crystal & symmetry & theory & mean Bader charge on magnesium atoms [e] & mean Bader charge on silver atoms [e] & mean Bader charge on gold atoms [e] \\
\hline
Mg$_{3}$AgAu$_{12}$ & P4/mmm, #123 & r2SCAN & 1.65 & 0.27 & -0.44 \\